First-principles data

RuAl(110) with 1.0 Br per nm² on the terrace, etch step *Ru + *Br → RuBr(g) (the Ru is an adatom, and takes Br from the terrace), surface area of 1.00 nm² per cell / r2SCAN+rVV10 (remark: r2SCAN+rVV10's magnetism here may be an artefact) / Bader charge of the reacting Br atom at the transition state: -0.52 e